Simulation summary

a-Si3N4 with an areal density of 4.3 per nm² for NH2 and 4.3 per nm² for NH, reaction SiH2I2 → SiH2I* + I*, supercell area 1.16 nm², p_gas = 10 Pa
functional: transition-state theory on optB88-vdW//r²SCAN+rVV10
remark: r2SCAN+rVV10 missed its lab check on sticking probabilities; its edge-sharing tetrahedra may be unusually reactive; one patch of a glass that a learned potential made; the adsorbed molecule has a nearly broken bond; the product can fall back, so it assumes a further step that takes 1 s; the slab has a lower form; with estimated vibrations
log10 of the net rate per site in s⁻¹, ignoring competing reactions (150 °C): -4.0
log10 of the net rate per site in s⁻¹, ignoring competing reactions (250 °C): -6.2
log10 of the net rate per site in s⁻¹, ignoring competing reactions (350 °C): -7.6
log10 of the net rate per site in s⁻¹, ignoring competing reactions (450 °C): -8.7

amorphous Al2O3 with 7.2 OH/nm², reaction O-H* + MoCl5 → O-MoCl4* + HCl at a full inhibitor layer of butylsilane (bound by SiH3(nBu) + H* → SiC4H11* + H2; 2.7 per nm²), supercell area 1.11 nm², p_gas = 10 Pa
functional: transition-state theory on optB88-vdW//r²SCAN+rVV10
remark: not checked against measurements; an unconfirmed saddle; one patch of a glass that a learned potential made; the separated products may be too high; the slab has a lower form; with estimated vibrations
log10 of the net rate per site in s⁻¹, ignoring competing reactions (250 °C): -3.5
log10 of the net rate per site in s⁻¹, ignoring competing reactions (400 °C): -3.3
log10 of the net rate per site in s⁻¹, ignoring competing reactions (550 °C): -3.1

amorphous TiO2 with 4.1 OH/nm², reaction O-H* + MoO2Cl2 → O-MoO2Cl* + HCl at a full inhibitor layer of acetylacetone (enol) (bound by Hacac + OH* → C5H7O2* + H2O; 2.0 per nm²), less one molecule per cell,, supercell area 1.46 nm², p_gas = 10 Pa
functional: transition-state theory on HSE06-D3(BJ)//r²SCAN+rVV10
remark: not checked against measurements; from a constrained structure, not a true saddle; one patch of a glass that a learned potential made; with estimated vibrations
log10 of the net rate per site in s⁻¹, ignoring competing reactions (250 °C): 4.2
log10 of the net rate per site in s⁻¹, ignoring competing reactions (400 °C): 3.9
log10 of the net rate per site in s⁻¹, ignoring competing reactions (550 °C): 3.3

Cu2O(100) surface bearing 5.6 bridging OH groups per nm², representing the native oxide of copper, reaction Mo(NMe2)4 → Mo(NMe2)3* + NMe2* (with further changes of bonds; Mo(NMe2)4 = tetrakis(dimethylamido)molybdenum), supercell area 1.43 nm², p_gas = 10 Pa
functional: transition-state theory on rev-vdW-DF2//r²SCAN+rVV10
remark: this method missed its lab check on sticking probabilities; a lower path may exist; its electronic state is in doubt; other bonds change too; the product can fall back, so it assumes a further step that takes 1 s; with estimated vibrations
log10 of the net rate per site in s⁻¹, ignoring competing reactions (150 °C): -3.6
log10 of the net rate per site in s⁻¹, ignoring competing reactions (250 °C): -4.5
log10 of the net rate per site in s⁻¹, ignoring competing reactions (350 °C): -6.4
log10 of the net rate per site in s⁻¹, ignoring competing reactions (450 °C): -7.8

pristine TiN(100), reaction MoCl5 → MoCl4* + Cl* at a full inhibitor layer of pivalic acid (bound by tBuCOOH → C5H9O2* + ½ H2; 3.9 per nm²), supercell area 1.78 nm², p_gas = 10 Pa
functional: transition-state theory on optB88-vdW//r²SCAN+rVV10
remark: not checked against measurements; a product has no bond to the surface, and might desorb; an unconfirmed saddle; each molecule is taken to wait as the bound ion; the adsorbed precursor is ionized, so this holds only at about one per cell; the product can fall back, so it assumes a further step that takes 1 s; the reference layer relaxed to a lower form; with estimated vibrations
log10 of the net rate per site in s⁻¹, ignoring competing reactions (250 °C): -6.1
log10 of the net rate per site in s⁻¹, ignoring competing reactions (400 °C): -5.0
log10 of the net rate per site in s⁻¹, ignoring competing reactions (550 °C): -5.7

methylated amorphous SiO2 (a model of SiOCH), with 2.8 Si-CH3 and 1.4 OH per nm², reaction O-[C3H9Si]* + SiH2I2 → O-SiH2I* + [C3H9Si]I at a full inhibitor layer of (dimethylamino)trimethylsilane (bound by SiMe3(NMe2) + H* → SiC3H9* + C2H7N; 0.7 per nm²), 1.45 nm² cell, gas at 10 Pa
functional: transition-state theory on r²SCAN+rVV10
remark: not checked against measurements; one patch of a glass that a learned potential made; the slab may have a lower form; with estimated vibrations
log10 of the net rate per site in s⁻¹, ignoring competing reactions (250 °C): -19.1
log10 of the net rate per site in s⁻¹, ignoring competing reactions (400 °C): -15.1
log10 of the net rate per site in s⁻¹, ignoring competing reactions (550 °C): -12.5

Si(110) at 1 ML H coverage (one H on every top-layer Si), reaction Si-H* + SnCl4 → Si-SnCl3* + HCl, supercell area 1.25 nm², p_gas = 10 Pa
functional: transition-state theory on r²SCAN+rVV10
remark: this method missed its lab check on sticking probabilities; with estimated vibrations
log10 of the net rate per site in s⁻¹, ignoring competing reactions (150 °C): -18.0
log10 of the net rate per site in s⁻¹, ignoring competing reactions (250 °C): -14.6
log10 of the net rate per site in s⁻¹, ignoring competing reactions (350 °C): -12.2
log10 of the net rate per site in s⁻¹, ignoring competing reactions (450 °C): -10.5

clean ruthenium (0001) surface, reaction HfCl4 → HfCl3* + Cl* at a full inhibitor layer of trimethylamine (bound by NMe3 → C3H8N* + ½ H2; 3.2 per nm²), less one molecule per cell,, supercell area 1.57 nm², p_gas = 10 Pa
functional: transition-state theory on r²SCAN+rVV10
remark: not checked against measurements; the product can fall back, so it assumes a further step that takes 1 s; with estimated vibrations
log10 of the net rate per site in s⁻¹, ignoring competing reactions (150 °C): -1.4
log10 of the net rate per site in s⁻¹, ignoring competing reactions (250 °C): -1.1
log10 of the net rate per site in s⁻¹, ignoring competing reactions (350 °C): -0.8

clean molybdenum (110) surface, reaction Ru(EtCp)2 → C14H17Ru* + H* (by C-H scission; Ru(EtCp)2 = bis(ethylcyclopentadienyl)ruthenium) at a full inhibitor layer of pyridine (bound by pyridine → C5H4N* + ½ H2; 4.6 per nm²), less one molecule per cell,, supercell area 1.54 nm², p_gas = 10 Pa
functional: transition-state theory on r²SCAN+rVV10
remark: not checked against measurements; assumes that the H is carried off; the inhibitors move aside, over an unknown barrier; with estimated vibrations
log10 of the net rate per site in s⁻¹, ignoring competing reactions (150 °C): -1.9
log10 of the net rate per site in s⁻¹, ignoring competing reactions (250 °C): -1.9
log10 of the net rate per site in s⁻¹, ignoring competing reactions (350 °C): -1.8

clean cobalt (0001) surface, reaction [C4H9S]* + HfCl4 → Cl* + [C4H9S]HfCl3 at a full inhibitor layer of butanethiol (bound by BuSH → C4H9S* + ½ H2; 6.1 per nm²), supercell area 1.47 nm², p_gas = 10 Pa
functional: transition-state theory on optB88-vdW//r²SCAN+rVV10
remark: not checked against measurements; a higher saddle may lie on the way; an inhibitor lifts off the surface, over an unknown barrier; an unconfirmed saddle; the separated products may be too high; with estimated vibrations
log10 of the net rate per site in s⁻¹, ignoring competing reactions (150 °C): -20.0
log10 of the net rate per site in s⁻¹, ignoring competing reactions (250 °C): -16.3
log10 of the net rate per site in s⁻¹, ignoring competing reactions (350 °C): -13.7

AlN(0001) with 75% of the surface Al atoms bearing NH2 and 25% bearing NH3, reaction NH2* + Hacac → acac* + NH3 (Hacac = acetylacetone (enol)), supercell area 1.00 nm², p_gas = 10 Pa
functional: transition-state theory on r²SCAN+rVV10
remark: this method missed its lab check on sticking probabilities; an upper limit; from a constrained structure, not a true saddle; the polar slab has an unscreened field; with estimated vibrations
log10 of the net rate per site in s⁻¹, ignoring competing reactions (150 °C): -39.4
log10 of the net rate per site in s⁻¹, ignoring competing reactions (250 °C): -31.8
log10 of the net rate per site in s⁻¹, ignoring competing reactions (350 °C): -26.7
log10 of the net rate per site in s⁻¹, ignoring competing reactions (450 °C): -22.9

clean copper (111) surface, reaction Ru(EtCp)2 → Ru(EtCp)* + EtCp* (Ru(EtCp)2 = bis(ethylcyclopentadienyl)ruthenium) at a full inhibitor layer of benzenethiol (bound by PhSH → C6H5S* + ½ H2; 5.4 per nm²), supercell area 1.48 nm², p_gas = 10 Pa
functional: transition-state theory on r²SCAN+rVV10
remark: not checked against measurements; a surface atom is drawn up, over an unknown barrier; from a constrained structure, not a true saddle; the final products' energy is unknown; with estimated vibrations
log10 of the net rate per site in s⁻¹, ignoring competing reactions (150 °C): -41.5
log10 of the net rate per site in s⁻¹, ignoring competing reactions (250 °C): -33.7
log10 of the net rate per site in s⁻¹, ignoring competing reactions (350 °C): -28.4

amorphous HfO2 with 6.7 OH/nm², reaction AsH3 → AsH2* + H*, supercell area 1.19 nm², p_gas = 10 Pa
functional: transition-state theory on r²SCAN+rVV10
remark: this method missed its lab check on sticking probabilities; one patch of a glass that a learned potential made; the product can fall back, so it assumes a further step that takes 1 s; with estimated vibrations
log10 of the net rate per site in s⁻¹, ignoring competing reactions (150 °C): -29.0
log10 of the net rate per site in s⁻¹, ignoring competing reactions (250 °C): -25.7
log10 of the net rate per site in s⁻¹, ignoring competing reactions (350 °C): -23.5
log10 of the net rate per site in s⁻¹, ignoring competing reactions (450 °C): -21.9

model ruthenium native oxide, disordered RuO2 on Ru(0001), OH density 3.8 per nm², reaction Ru(tmm)(CO)3 → Ru(tmm)(CO)2* + CO (Ru(tmm)(CO)3 = tricarbonyl(trimethylenemethane)ruthenium) at a full inhibitor layer of aniline (bound by aniline + OH* → C6H6N* + H2O; 3.8 per nm²), supercell area 1.57 nm², p_gas = 10 Pa
functional: transition-state theory on optB88-vdW//r²SCAN+rVV10
remark: not checked against measurements; from a constrained structure, not a true saddle; its electronic state is in doubt; one patch of a glass that a learned potential made; the final products' energy is unknown; with estimated vibrations
log10 of the net rate per site in s⁻¹, ignoring competing reactions (150 °C): -42.1
log10 of the net rate per site in s⁻¹, ignoring competing reactions (250 °C): -34.3
log10 of the net rate per site in s⁻¹, ignoring competing reactions (350 °C): -28.9

clean tungsten (110) surface, reaction PhSH → S* + C6H5* + H* (in which further bonds part too; PhSH = benzenethiol), supercell area 1.13 nm², p_gas = 10 Pa
functional: transition-state theory on r²SCAN+rVV10
remark: this method missed its lab check on sticking probabilities; a lower path may exist; other bonds change too; with estimated vibrations
log10 of the net rate per site in s⁻¹, ignoring competing reactions (150 °C): 4.4
log10 of the net rate per site in s⁻¹, ignoring competing reactions (250 °C): 4.3
log10 of the net rate per site in s⁻¹, ignoring competing reactions (350 °C): 4.3
log10 of the net rate per site in s⁻¹, ignoring competing reactions (450 °C): 4.3

hydroxylated monoclinic ZrO2(-111) with 4.5 bridging OH nm⁻², reaction O-H* + HfCl4 → O-HfCl3* + HCl at a full inhibitor layer of bis(dimethylamino)dimethylsilane (bound by SiMe2(NMe2)2 + H* → SiC4H12N* + C2H7N; 2.3 per nm²), less one molecule per cell,, supercell area 1.33 nm², p_gas = 10 Pa
functional: transition-state theory on r²SCAN+rVV10
remark: not checked against measurements; with estimated vibrations
log10 of the net rate per site in s⁻¹, ignoring competing reactions (150 °C): -0.4
log10 of the net rate per site in s⁻¹, ignoring competing reactions (250 °C): 2.2
log10 of the net rate per site in s⁻¹, ignoring competing reactions (350 °C): 3.7

amorphous Si2N2O surface terminated with 1.7 NH2, 3.4 OH and 3.4 NH groups per nm², reaction O-H* + MoO2Cl2 → O-MoO2Cl* + HCl at a full inhibitor layer of (dimethylamino)trimethylsilane (bound by SiMe3(NMe2) + H* → SiC3H9* + C2H7N; 2.5 per nm²), supercell area 1.18 nm², p_gas = 10 Pa
functional: transition-state theory on r²SCAN+rVV10
remark: not checked against measurements; its edge-sharing tetrahedra may be unusually reactive; one patch of a glass that a learned potential made; the slab has a lower form; with estimated vibrations
log10 of the net rate per site in s⁻¹, ignoring competing reactions (250 °C): -9.5
log10 of the net rate per site in s⁻¹, ignoring competing reactions (400 °C): -7.7
log10 of the net rate per site in s⁻¹, ignoring competing reactions (550 °C): -6.5

amorphous Ta2O5 with 4.7 OH/nm², reaction O-[C4H12NSi]* + MoO2Cl2 → O-MoO2Cl* + [C4H12NSi]Cl at a full inhibitor layer of bis(dimethylamino)dimethylsilane (bound by SiMe2(NMe2)2 + H* → SiC4H12N* + C2H7N; 3.1 per nm²), less one molecule per cell,, supercell area 1.27 nm², p_gas = 10 Pa
functional: transition-state theory on optB88-vdW//r²SCAN+rVV10
remark: not checked against measurements; one patch of a glass that a learned potential made; the slab has a lower form; with estimated vibrations
log10 of the net rate per site in s⁻¹, ignoring competing reactions (250 °C): -10.1
log10 of the net rate per site in s⁻¹, ignoring competing reactions (400 °C): -8.1
log10 of the net rate per site in s⁻¹, ignoring competing reactions (550 °C): -6.7